W-Mo-Pt compound WMo2Pt (Ama2) by HSE06 -> density of electronic states g(E) within roughly 0.2 eV on either side of the Fermi level 0.696 states/eV per atom
Ba-Zn-Sn compound BaZn2Sn3 (P6/mmm) by optB88-vdW (remark: doubtful) -> density of electronic states g(E) within roughly 0.2 eV on either side of the Fermi level 0.369 states/eV per atom
Ge2STeSe2 (Cm) by rev-vdW-DF2 -> highest Gamma-point phonon wavenumber of the calculated cell 361.6 cm-1, mixing energy relative to Ge2SSe3 and Ge2STe3 in the Cm structure -2.455 meV/atom
Al4P2AsSb (Pmm2), at 2 GPa by PBEsol -> lowest optical phonon frequency at Γ (imaginary shown as negative) 63.79 cm-1, isotropic average of the lattice thermal conductivity tensor at room temperature 27.02 W/m·K, mean κ_lat of the monoisotopic crystal at room temperature 27.36 W/m·K